wurtzite GaN (P63mc), Mn on Ga's site next to a vacancy of N, charge +3, spin 2, about Cs symmetry, nucleus: Ga with 4 N at 1.93 to 1.99 Å, 3.12 Å from the atom with the most spin, mean of 2 alike by DD-PBE0 on HSE06 geometries (remark: the isotropic part lacks core polarization) => Fermi contact term for ⁶⁹Ga 15.9 MHz, dipolar hyperfine coupling T(⁶⁹Ga) (A∥ = A_iso + 2T) 1.24 MHz
a-InGaZnO (In:Ga:Zn = 3:2:1), O atom (of a hydroxyl; neighbours Ga at 1.88 Å (which has 4 O), Zn at 2.07 Å (5 O); H at 0.969 Å; 0.97 Å from the defect) at interstitial H (charge +1; as a hydroxyl; nearest metals Ga at 2.4 Å, Zn at 2.5 Å, Ga at 2.8 Å, Zn at 2.9 Å and Ga at 3.1 Å) by HSE06 ΔSCF on r2SCAN geometries (remark: a learned potential made the glass; without the cell's charged background, about 0.2 eV higher per unit of positive charge) => oxygen 1s core-level binding energy minus its mean value in the film without defects 1.62 eV